Computed values

an additional Ar atom in a-TiN (in one cell, at the most stable site, with nearby atoms Ti 2.68, Ti 2.71, N 2.76, N 2.77, Ti 2.82, Ti 2.89, N 2.93, N 2.94, N 3.06, N 3.07, Ti 3.23, Ti 3.36, Ti 3.37 Å away) was studied in r2SCAN (remark: a most stable site has a host atom moved to another place, and a lower one may have been missed; a learned potential made the glass), where its Ar vib. freq. (lowest of 3, fixed host) equals 152 cm-1, its partial-Hessian vibrational frequency (only the Ar atom displaced, middle of three modes) equals 193 cm-1 and its Ar vibrational frequency (frozen host, highest of three modes) equals 222 cm-1.